Calculated properties

SnFBr in P21/m was studied in r2SCAN+rVV10, where its volume equals 25.3 A^3/atom.
Within r2SCAN, Ga2InPAs2 in P3m1 is found to have a volume of 23.7 A^3/atom.